First-principles data

MnCs2Cl4Br2 [I4/mmm, no. 139]
functional: r2SCAN meta-GGA
total magnetic moment per atom: 0.33 μ_B/atom

HfIrCoAl [F-43m]
functional: r2SCAN-L
total magnetic moment per atom: 0.25 μ_B/atom

VWS3Se [P3m1, no. 156], +0.5% biaxial strain in the (0001) plane
functional: PBEsol+SOC
total magnetic moment per atom: 0.12 μ_B/atom

OsHCl6 [C2/m, no. 12], at 2 GPa
functional: HSE06 hybrid DFT
total magnetic moment per atom: 0.00 μ_B/atom

Sn3CoRe2 [Cmmm, no. 65], on the lattice of Mn2CoSn3
functional: HSE06 hybrid DFT
total magnetic moment per atom: 0.51 μ_B/atom

Fe5Al4Si [P4/mmm], +3% biaxial strain in the (110) plane
functional: DFT (PBEsol)
total magnetic moment per atom: 0.26 μ_B/atom

Co2YSiAs [I4mm, no. 107], on the lattice of YCo2SiP
functional: rev-vdW-DF2
total magnetic moment per atom: 0.09 μ_B/atom

ReTiSSe3 [P3m1, no. 156]
functional: r2SCAN+D3(BJ)
total magnetic moment per atom: 0.14 μ_B/atom

Bi2FeBa3O9 [P-3m1, no. 164], +4.5% shear strain between [11-20] and [1-100]
functional: r2SCAN meta-GGA
total magnetic moment per atom: 0.30 μ_B/atom

Zr3MnO [Pm-3m]
functional: DFT (PBEsol)
total magnetic moment per atom: 0.52 μ_B/atom

PtMnF6 [R-3, no. 148], +3% uniaxial strain along [11-20]
functional: HISS
total magnetic moment per atom: 0.00 μ_B/atom

HfCo2In [Fm-3m]
functional: PBEsol+SOC
total magnetic moment per atom: 0.26 μ_B/atom